First-principles data

At the r²SCAN level, ZnBa2Te2F2 (P-4m2) shows a theoretical direct band gap of 1.953 eV.
At the r²SCAN level, AlIn3P2As2 (Amm2) shows a theoretical direct band gap of 1.001 eV.
According to HSE, rhombohedral barium metatitanate has a theoretical direct band gap of 4.342 eV. In the lab, BaTiO3 (tetragonal, P4mm) shows a smallest direct gap of 3.13 eV (single crystal, 298 K, from k^2 extrapolation, optical absorption edge).
According to WC, Al2MgTe4 (P4/nbm) (remark: doubtful: the gap is so narrow that the bands may be crossed or inverted) has a theoretical direct band gap of 0.042 eV.